DFT results

Within r²SCAN, MgIrF6 [R-3] is found to have an rms displacement of Mg along c at 298 K of 0.088 Å, a r.m.s. amplitude of thermal vibration of Mg transverse to the c-axis at T = 298 K of 0.093 Å, an rms displacement of Ir along c at 298 K of 0.075 Å, a r.m.s. amplitude of thermal vibration of Ir transverse to the c-axis at T = 298 K of 0.078 Å, an rms displacement of F along c at 298 K of 0.116 Å and a r.m.s. amplitude of thermal vibration of F transverse to the c-axis at T = 298 K of 0.112 Å.
PdCrO2 delafossite was studied in r²SCAN+U, where its rms displacement of Pd along c at 298 K equals 0.054 Å, its r.m.s. amplitude of thermal vibration of Pd transverse to the c-axis at T = 298 K equals 0.076 Å, its rms displacement of Cr along c at 298 K equals 0.058 Å, its r.m.s. amplitude of thermal vibration of Cr transverse to the c-axis at T = 298 K equals 0.057 Å, its rms displacement of O along c at 298 K equals 0.060 Å and its r.m.s. amplitude of thermal vibration of O transverse to the c-axis at T = 298 K equals 0.069 Å.